Calculated properties

HSE06 ΔSCF on r²SCAN geometries gives an In atom (with a share of the trapped electrons; neighbours O at 2.06, 2.21, 2.23, 2.31 and 2.33 Å; nearest metal In at 2.74 Å; 2.71 Å from the defect) at interstitial H (charge -1; as a hydroxyl; nearest metals Zn at 2.6 Å, In at 2.7 Å, In at 2.7 Å, Ga at 3.0 Å and Ga at 3.3 Å) in low-density amorphous InGaZnO4 (5.24 g/cm³) (remark: not checked against measurements; a learned potential made the glass; metals trap two of the electrons, and in HSE06 such forms are almost never as stable as charge +1; includes a lasting rearrangement of the glass; without the cell's charged background, about 0.2 eV higher per unit of positive charge) an In 3d core-level binding energy shift relative to the In average in the defect-free film of -0.52 eV.